Calculated properties

- 4H-Ag in P63/mmc, +2% uniaxial strain along [11-20], other dimensions held: HSE06 calculated band gap Eg 0.00 eV; vs expt.: unstrained Ag (phase not stated): band gap = 0 eV (a metal, no gap)
- RuO4 in C2/c, -3% biaxial strain in the (100) plane: evGW0@r2SCAN calculated band gap Eg 4.97 eV
- Ta2O5 in P-1, on the lattice of V2O5: GW (G0W0 from r2SCAN) calculated band gap Eg 4.93 eV; vs expt.: unstrained Ta2O5 (phase not stated): band gap = 3.85 eV (crystalline)
- YbCuIn2 in Cmcm: HSE06 calculated band gap Eg 0.00 eV
- L12 TiPd3: HSE12s calculated band gap Eg 0.00 eV
- Zr5Sb in Cmmm: HSE06 calculated band gap Eg 0.00 eV
- Hf3ZrBi2As2 in P3m1: HSEsol calculated band gap Eg 0.00 eV
- Mg2GeSn3O6 in Cm, on the lattice of Mg2CdSn3O6: PBEsol calculated band gap Eg 0.95 eV
- Pt2Al3 in P6_3/mmc, at 3 GPa: r2SCAN-L calculated band gap Eg 0.00 eV
- TaCu in Cmcm: HSE03 calculated band gap Eg 0.00 eV
- As2O3 in R3m, -3% uniaxial strain along [1-100], other dimensions held: rev-vdW-DF2 (remark: doubtful: it relaxed to a cell whose proportions differ from the given one's by over 8%) calculated band gap Eg 2.75 eV; vs expt.: unstrained As2O3 (monoclinic, P21/c): band gap = 4.0 eV
- TiPtAl2 in P2_1/m: HSE12s calculated band gap Eg 0.00 eV
- CoPtCuAl3 in Cmmm: r2SCAN calculated band gap Eg 0.00 eV
- BaSrAgCuO4 in Pmmm: LDA calculated band gap Eg 0.00 eV
- Ni2B in I4/mcm, +0.5% uniaxial strain along [001]: r2SCAN calculated band gap Eg 0.00 eV; vs expt.: unstrained Ni2B (I4/mcm): band gap = 0 eV (metallic, no gap)
- Zr2Pd2InP in I-42d, +0.75% biaxial strain in the (100) plane: r2SCAN calculated band gap Eg 0.53 eV
- Co4Ga in I4/m: HSE06 calculated band gap Eg 0.00 eV
- SiBi4Te7 in P-3m1, -0.75% biaxial strain in the (0001) plane: HSE06 calculated band gap Eg 0.97 eV
- Fe2Ir4GaAl in P4/mmm: HSE06 calculated band gap Eg 0.00 eV
- Y4Pt3Ga in Pmm2, +1% biaxial strain in the (001) plane: HSE06 calculated band gap Eg 0.00 eV
- Ti2WMn3 in P4/mmm: PBEsol calculated band gap Eg 0.00 eV
- VW2Si6 in Immm, at 12 GPa: PBEsol calculated band gap Eg 0.00 eV
- In2B2As3Sb in Fmm2: TPSS calculated band gap Eg 0.00 eV
- Sc2ZrNiCu2Ga3 in Amm2: r2SCAN calculated band gap Eg 0.00 eV
- Rb3KZn2Pb2 in Pm, -0.75% biaxial strain in the (001) plane: HSE06 calculated band gap Eg 0.53 eV
- Ag2O in P4_2/mnm: r2SCAN calculated band gap Eg 0.00 eV; vs expt.: Ag2O (Pn-3m): band gap = 1.4 eV (direct, approximate)
- CsKLaBiTe4 in P2/m: PBEsol+D3(BJ) calculated band gap Eg 1.27 eV
- AlPO4 in P2_1: HSE06@PBE calculated band gap Eg 7.47 eV; vs expt.: AlPO4 (phase not stated): optical gap = 8.1 eV
- PtSSe in R-3m, R-3m order with 25% unlike pairs: rev-vdW-DF2 calculated band gap Eg 0.00 eV
- In2Sb2Se3Te3 in P2/m: r2SCAN+D3(BJ) calculated band gap Eg 0.00 eV
- TeSe3O in P1: mTASK calculated band gap Eg 1.70 eV
- HfMn2Ag3 in P4/mmm: PBEsol+DMFT calculated band gap Eg 0.00 eV